{"formula": "cubic Al2Au", "sg": "#225", "case": "V_Au–B complex, boron with 8 Al in its first coordination shell", "xc": "RPBE on rescaled r²SCAN geometries", "remark": "not checked against measurements; the lowest interstitial has a host atom off its site, which may take a high barrier to reach", "vacancy trapping energy of interstitial boron neglecting zero-point energy (positive when trapping is favorable) [eV]": 3.32, "vacancy trap binding energy for the boron interstitial (attraction positive, r2SCAN ZPVE included) [eV]": 3.32}
{"formula": "rock-salt MgO", "case": "Rh(Mg), net magnetization 1 μB (q = 0), 2 μB (q = -1)", "xc": "HSE06 hybrid DFT", "remark": "such energies were too low in their lab check", "vertical emission energy for radiative electron capture at charge state 0 [eV]": 0.46, "optical ionization energy (vertical) for electron detrapping from charge -1 [eV]": 3.62, "vertical luminescence energy for valence-band hole capture, initial defect charge -1 [eV]": 2.92, "vertical photoionization energy for hole emission from charge state 0 [eV]": 6.08}